DFT results

Compound; Space group; Functional; Bulk modulus [GPa]
RbCaAs; P4/nmm, no. 129; r²SCAN+rVV10; 24
LiTi₃O₆; Cm, no. 8; r2SCAN meta-GGA; 184
Sb₄S₅; P2₁, no. 4; r²SCAN+rVV10; 11
AlB2-type NbB₂; P6/mmm, no. 191; r2SCAN meta-GGA; 297
BeIn₂Te₄; I4̄, no. 82; r²SCAN+rVV10; 34
Y₃AlN; Pm3̄m, no. 221; r2SCAN meta-GGA; 93
Sr2Bi2O2Se3; C2/m; r²SCAN+rVV10; 47
CaB2C6; Fmm2; r2SCAN meta-GGA; 139
BaBS₃; P1, no. 1; r²SCAN+rVV10; 31
NdCo2Ge2; I4/mmm; DFT (PBEsol); 135
Cu₃Nb₂O₈; P1̄, no. 2; r²SCAN+U; 121
Mn₅Ga₆; C2/m, no. 12; r2SCAN meta-GGA; 82